| formula | space group | case | theory | result |
|---|---|---|---|---|
| LaMnZn2 | P4/mmm, #123 | -3% [100] uniaxial strain, lateral dimensions fixed | DFT-PBEsol | density of states within about 0.2 eV of the Fermi energy 0.756 states/eV per atom; DOS spin polarization near EF -7.16 %; highest spin moment of any atom 3.254 μB; energy relative to the unstrained structure 4.288 meV atom⁻¹; uniaxial stress σ (positive in tension) -2.571 GPa |
| Hf2O6PbSn | P4/mmm, #123 | at a pressure of 9 GPa | DFT-PBEsol | average volume per atom 13.2 A^3/atom |
| PtSe4Sn | - | 2D sheet | DFT-PBEsol | theoretical band gap 0.79 eV |
| GeO8Si2Sn | Imm2, #44 | biaxially strained by +2% in the (001) plane | rSCAN | electron effective mass 0.31 m₀ |